{"compound": "Sb4Te3", "space_group": "R-3m", "method": "r2SCAN+rVV10", "per-atom electron population of the occupied Sb(5s) states": 1.9, "DOS-weighted average of E − EF over occupied Sb 5s states [eV]": -9.44, "per-atom electron population of the occupied Sb(5p) states": 3.0, "DOS-weighted average of E − EF over occupied Sb 5p states [eV]": -3.83, "per-atom electron population of the occupied Te(5s) states": 1.9, "DOS-weighted average of E − EF over occupied Te 5s states [eV]": -11.74}
{"compound": "potassium gadolinium magnesium selenide KGdMgSe3", "space_group": "Cmcm", "method": "r2SCAN+rVV10 shifted to the HSE06 gap", "static index of refraction (electronic only)": 2.22, "electronic dielectric constant": 4.92, "real refractive index (589 nm)": 2.34, "long-wavelength refractive-index anisotropy": 0.112, "birefringence at 589 nm": 0.147, "Vd": 13}
{"compound": "WPt9Ga2", "space_group": "P4/mmm", "method": "DFT (r2SCAN)", "formation energy per atom [eV/atom]": -0.4}
{"compound": "La-Pd-Ga compound La3Pd3Ga8", "space_group": "Immm", "method": "DFT (r2SCAN)", "reflectance at 450 nm [%]": 59, "reflectance at 550 nm [%]": 60, "reflectance at 633 nm [%]": 60, "reflectance at 650 nm [%]": 60}
{"compound": "Gd2Si2O7", "space_group": "P21/c", "method": "DFT (r2SCAN)", "per-atom electron population of the occupied Gd(5d) states": 1.1, "occupied Gd 5d band centre relative to the VBM [eV]": -2.95, "per-atom electron population of the occupied Gd(4f) states": 7.1, "occupied Gd 4f band centre relative to the VBM [eV]": -2.51, "per-atom electron population of the occupied Si(3p) states": 0.9, "occupied Si 3p band centre relative to the VBM [eV]": -4.18}
{"compound": "NaBa3Gd3Si6O20", "space_group": "Ama2", "system": "155Gd Mössbauer spectrum", "method": "DFT (r2SCAN)", "average isomer shift relative to the SmPd3 source [mm/s]": 0.55}
{"compound": "Ca-Pd compound CaPd7", "space_group": "Fm-3m", "method": "DFT (r2SCAN)", "per-atom electron population of the occupied Pd(4d) states": 9.4, "DOS-weighted average of E − EF over occupied Pd 4d states [eV]": -2.37}
{"compound": "Na6Si2S7", "space_group": "C2/c", "method": "hybrid DFT (HSE06)", "computed band gap [eV]": 4.3}